Computed values

r2SCAN predicts that a Zn atom (bonded to 4 O; 2.86 Å from the defect) at an O vacancy (charge +2; the missing O was bonded to 1 In, 1 Ga and 2 Zn; nearest metals Ga at 2.2 Å, In at 2.4 Å, Zn at 2.7 Å, Zn at 2.9 Å and Ga at 3.3 Å) in a-InGaZnO4 (cooling rate 270 K/ps) (remark: such values missed their lab check; a learned potential made the glass) has an electric quadrupole interaction constant C_Q(⁶⁷Zn) of 23.6 MHz and a quadrupolar asymmetry parameter η_Q of 0.49.